crystal	space group	functional	remark	electron effective mass [m_0]
NaBa₂LaTi₄O₁₂	P4/mmm, tetragonal	vdW-DF-C09	doubtful	0.58